Computed values

We ran PBEsol on La2Cu2O5 [Pbam] (ε_biax = +1.2% in the (001) plane) and found that its density of states within about 0.4 eV of the Fermi level is 0.250 states/eV per atom, its energy relative to the unstrained cell is 2.659 meV/atom and its mean in-plane stress, positive in tension is 2.756 GPa. We ran MACE-MPA-0 (machine-learned potential) on Sr4MgO5 [I4/mmm] and found that its shear modulus (Hill average) is 59.19 GPa, its Young's modulus (Hill average) is 144.0 GPa, its elastic constant C11 is 161.7 GPa, its elastic constant C12 is 50.45 GPa, its elastic constant C13 is 45.08 GPa and its elastic constant C33 is 158.5 GPa. When CdAsP [C2] is calculated with r²SCAN, the formation energy is 0.1 eV/atom. When NaLiZnTe2 [P3m1] is calculated with mTASK, the hole mass (harmonic mean over directions) is 0.567 m_e. When Pb2Hf2ZrO8 [C2/m] (at 5 GPa) is calculated with HSE06, the computed band gap is 4.5 eV. When Ni2GeSi [Pmc21] (uniaxially strained by +0.8% along [100]) is calculated with PBEsol, the volume is 12 Å³/atom. When PbGe3C2 [P3m1] (ε_biax = -1.5% in the (11-20) plane) is calculated with r²SCAN, the strain normal to the (11-20) plane is 0.889 %. We ran HSE06 on BaPdS3 [P63/mmc] and found that its computed smallest direct gap is 1.151 eV. We ran PBEsol on La4AsPTe2 [Pmm2] (ε_biax = -2% in the (001) plane) and found that its density of states within about 0.2 eV of the Fermi level is 0.342 states/eV per atom, its energy relative to the unstrained cell is 9.449 meV/atom and its mean in-plane stress, positive in tension is -2.628 GPa. We ran SCAN on NbRuSi [P-62m] and found that its density of states within about 0.2 eV of the Fermi level is 0.692 states/eV per atom. When SnIBr2 [C2/m] is calculated with LDA, the computed smallest direct gap is 1.985 eV. When Hf3V5Zn2 [Amm2] is calculated with PBEsol+DMFT, the largest lasting moment of a d shell in the paramagnet is 1.390 μB, the largest instantaneous moment of a d shell is 2.285 μB and the mass enhancement of the quasiparticles is 1.724. When Co3Ni3Pt2 [R3m] is calculated with PET-OMat-S (machine-learned potential) (remark: without LO-TO splitting), the highest zone-center phonon is 222 cm-1. When MnFe6 [C2/m] (uniaxially strained by +3% along [010]) is calculated with N12 (remark: not the ground state; doubtful), the computed band gap is 0.0 eV. When TiMoGe [Pnma] (uniaxially strained by +2% along [010]) is calculated with TASK, the density of states within about 0.4 eV of the Fermi level is 0.454 states/eV per atom. We ran LDA on CuH4WNTe4 [I-4] and found that its electron effective mass is 0.58 m_e. When tricalcium tellurate [R-3] is calculated with HSE12s, the computed band gap is 6.1 eV. We ran LDA on CsVCl6 [F-43m] and found that its volume is 26 Å³/atom. We ran r²SCAN on In3B2SbAs4 [Imm2] (uniaxially strained by -1.2% along [100]) and found that its density of states within about 0.2 eV of the Fermi level is 0.123 states/eV per atom and its uniaxial stress, positive in tension is -0.723 GPa. We ran EAM (force field) on Ti5Mo4 [P-3m1] (+2.4% biaxial (10-10) strain at constant perpendicular cell length) and found that its energy relative to the unstrained cell is 20.77 meV/atom and its mean in-plane stress, positive in tension is 7.905 GPa. We ran LDA on LiSc2BiO6 [R3] (75% unlike-species pairs, R3 ordering) (remark: doubtful: it includes the strain energy of another functional's geometry) and found that its energy relative to the R3 order with 100% unlike pairs is -25.30 meV/atom. When CdPb2SnTe3S [Pm] is calculated with PET-MAD-S 1.6 (machine-learned potential), the formation energy is -0.5 eV/atom. We ran r²SCAN on YAu [Cmcm] and found that its density of states within about 0.2 eV of the Fermi level is 0.697 states/eV per atom and its mean Fermi velocity is 3.859 10⁵ m/s. We ran mTASK on Na2TlNbO4 [I-42m] (ε_biax = -1% in the (110) plane) and found that its hole mass (harmonic mean over directions) is 2.038 m_e.